Computed values

Within HSE06 on r2SCAN+rVV10 geometries, an M-phase (P21/c) ZrO2 (010) film with 6 layers of metal ions and vacuum on both sides (adsorbate-free) (remark: not checked against measurements; the k-mesh can miss a band edge) is found to have an ionisation potential averaged over the two faces of 8.92 eV, an electron affinity averaged over both surfaces of 3.80 eV and a calculated E_gap (counting any surface states) of 5.13 eV.
Within HSE06 on r2SCAN+rVV10 geometries, a free-standing (100) film of 3 cation layers cut from antipolar orthorhombic (Pbca) HfO2 (indexed on a 10.0 × 5.2 × 5.0 Å cell, bare) (remark: this method missed its lab check; it may have no barrier to the lower form; only metastable; the k-mesh can miss a band edge) is found to have an ionization energy (IE) from the bulk VBM to the higher of the two faces' vacuum levels of 8.85 eV and a bulk-based ionization potential (IP) of the surface with lower E_vac of 8.60 eV.
an M-phase (P21/c) Hf0.5Zr0.5O2 (-101) film with 8 layers of metal ions and vacuum on both sides (alternating Hf/Zr layers, coverage of 3 HF per 35 Å² surface cell on each side) was studied in r2SCAN+rVV10 (remark: the same calculation in HSE06 missed its lab check; sensitive to the arrangement of H; the k-mesh can miss a band edge), where its IP (bulk VBM, average of both sides) equals 8.06 eV.
Within r2SCAN+rVV10, a free-standing (001) film of 6 cation layers cut from polar orthorhombic (Pca21) ZrO2 (polar axis c, 1×2 cell, with 2 × (OH⁻ added on the positive face and H⁺ added on the negative face), doped with 1 Si for Zr per 53 Å² cell, dopants in the outermost cation layer at the polarization's positive face) (remark: not checked against measurements; sensitive to the arrangement of H; the k-mesh can miss a band edge) is found to have a surface ionization energy at the positive end of the polarization of 6.75 eV, an ionisation energy at the polarisation's negative face of 5.88 eV, a P+ surface electron affinity of 2.56 eV, an EA (negative polar face) of 1.69 eV and a calculated E_gap (counting any surface states) of 4.19 eV.
a free-standing (001) film of 6 cation layers cut from polar orthorhombic (Pca21) HfO2 (polar axis c, 1×2 cell, with 2 × (OH⁻ added on the positive face and H⁺ added on the negative face), doped with 2 Al for Hf and 1 O vacancy per 52 Å² cell, dopants in the outermost cation layer at the polarization's negative face) was studied in one-shot HSE06 on r2SCAN+rVV10 orbitals and geometries (remark: not checked against measurements; sensitive to the arrangement of H; the k-mesh can miss a band edge), where its surface ionization energy at the positive end of the polarization equals 7.65 eV, its ionisation energy at the polarisation's negative face equals 6.86 eV, its P+ surface electron affinity equals 2.09 eV, its EA (negative polar face) equals 1.31 eV and its calculated E_gap (counting any surface states) equals 5.56 eV.
a free-standing brookite TiO2(100) slab with 6 cation layers (1 O replaced with 1 NH per face per 28 Å² surface unit cell, indices based on a 9.2 × 5.4 × 5.1 Å unit cell) was studied in one-shot HSE06 on r2SCAN+rVV10 orbitals and geometries (remark: this method missed its lab check; sensitive to the arrangement of H; the k-mesh can miss a band edge), where its IP (bulk VBM, average of both sides) equals 7.67 eV.
a free-standing rock-salt (Fm-3m) GaN(100) slab with 12 cation layers (adsorbate-free) was studied in r2SCAN+rVV10 (remark: the same calculation in HSE06 missed its lab check; the k-mesh can miss a band edge), where its IP (bulk VBM, average of both sides) equals 4.88 eV.
Within r2SCAN+rVV10, a free-standing (101) slab of tetragonal (P42/nmc) ZrO2 with 6 cation layers (indexed on a 3.6 × 3.6 × 5.2 Å cell, bare, doped with 1 La for Zr and 1 interstitial H per 45 Å² cell, dopants in the outermost cation layer) (remark: not checked against measurements; the k-mesh can miss a band edge) is found to have an ionisation energy at the face closer to the dopants of 5.98 eV, an ionization energy at the surface far from the dopants of 7.15 eV, an EA (surface nearest the dopants) of 1.74 eV, an electron affinity of the far surface of 2.91 eV and a calculated E_gap (counting any surface states) of 4.24 eV.
an unsupported orthorhombic SnO2(110) film (α-PbO2 type, Pbcn, 3 cation layers) (pristine surface, indexed using lattice parameters 4.7, 5.7 and 5.2 Å) was studied in one-shot HSE06 on r2SCAN+rVV10 orbitals and geometries (remark: this method missed its lab check; the k-mesh can miss a band edge), where its IP (bulk VBM, average of both sides) equals 8.77 eV.
an unsupported w-AlN(11-20) film (P6_3mc, 3 cation layers) (adsorbate-free) was studied in HSE06 on r2SCAN+rVV10 geometries (remark: this method missed its lab check; the k-mesh can miss a band edge), where its IP (bulk VBM, average of both sides) equals 6.41 eV.
Within one-shot HSE06 on r2SCAN+rVV10 orbitals and geometries, a free-standing (-111) film of 6 cation layers cut from monoclinic (P21/c) Hf0.5Zr0.5O2 (Hf and Zr in alternate planes, bare, doped with 2 La for Hf and 1 O vacancy per 44 Å² cell, dopants in the middle layers) (remark: not checked against measurements; the k-mesh can miss a band edge) is found to have an IE (higher-E_vac face) of 7.58 eV, a lower of the two faces' vacuum levels minus the valence band edge energy of 7.25 eV, an electron affinity (E_vac − EC), higher-E_vac face of 3.20 eV, an electron affinity (EA) on the lower-vacuum-level side of 2.87 eV and a calculated E_gap (counting any surface states) of 4.38 eV.
a (001)-cut slab of θ-Al2O3 (C2/m) with 5 cationic layers and vacuum on both sides (pristine surface, indexed using lattice parameters 11.8, 2.9 and 5.6 Å) was studied in HSE06 on r2SCAN+rVV10 geometries (remark: not checked against measurements; the k-mesh can miss a band edge), where its IE (higher-E_vac face) equals 7.65 eV, its lower of the two faces' vacuum levels minus the valence band edge energy equals 7.31 eV, its electron affinity (E_vac − EC), higher-E_vac face equals 3.62 eV, its electron affinity (EA) on the lower-vacuum-level side equals 3.28 eV and its calculated E_gap (counting any surface states) equals 4.03 eV.